N on O's site next to interstitial H in bixbyite In2O3 [Ia-3] (charge +1, spin 1/2, about C1 symmetry, nucleus: In with 4 O at 2.07 to 2.23 Å and 1 N at 2.15 Å, 2.15 Å from the atom with the most spin) was studied in PBEsol on HSE06 geometries (remark: this charge is never the stable one), where its quadrupole coupling eQVzz/h of ¹¹⁵In equals 156 MHz and its net spin on the atom (in its Voronoi cell) equals -0.006 electrons.